{"compound": "AgMnSe₂", "space_group": "P-3m1", "method": "SevenNet-0 (machine-learned potential)", "elastic stiffness coefficient c44 [GPa]": 10.22, "ν_VRH": 0.392, "polycrystalline longitudinal sound velocity [km/s]": 3.573, "shear sound speed (polycrystalline) [km/s]": 1.505, "Debye characteristic temperature from elastic data [K]": 184.3}
{"compound": "PdAu4", "space_group": "I4/m", "method": "PET-OMAD-S (machine-learned potential)", "elastic stiffness coefficient c44 [GPa]": 42.61, "Γ-point frequency of the computational cell's topmost phonon branch [cm⁻¹]": 154.0, "ν_VRH": 0.414, "polycrystalline longitudinal sound velocity [km/s]": 3.430, "shear sound speed (polycrystalline) [km/s]": 1.311, "Debye characteristic temperature from elastic data [K]": 174.3}
{"compound": "PdAgSn₄", "space_group": "P4/mmm", "method": "PET-MAD-S 1.6 (machine-learned potential)", "elastic stiffness coefficient c44 [GPa]": 6.49, "ν_VRH": 0.417, "polycrystalline longitudinal sound velocity [km/s]": 3.203, "shear sound speed (polycrystalline) [km/s]": 1.207, "Debye characteristic temperature from elastic data [K]": 140.7}
{"compound": "Ti4CuGaN2", "space_group": "P-6m2", "method": "PET-OMat-S (machine-learned potential)", "elastic stiffness coefficient c44 [GPa]": 72.04, "ν_VRH": 0.265, "polycrystalline longitudinal sound velocity [km/s]": 6.705, "shear sound speed (polycrystalline) [km/s]": 3.792, "Debye characteristic temperature from elastic data [K]": 535.6}